According to r²SCAN, F-decorated O vacancy near the interface of amorphous SiO2 on amorphous InGaZnO4 (at a depth of 3.1 Å in amorphous InGaZnO4 from interface 2) (remark: one site in one model; a lower structure may be missing; not checked against measurements) has an E_b (positive if bound) vs. interstitial F 5.1 Å into amorphous InGaZnO4, E_F at the valence band maximum of amorphous InGaZnO4 of 1.28 eV and an E_b(F) referenced to F interstitial 5.1 Å inside a-InGaZnO4, bound > 0, E_F = midgap of a-InGaZnO4 of 2.32 eV.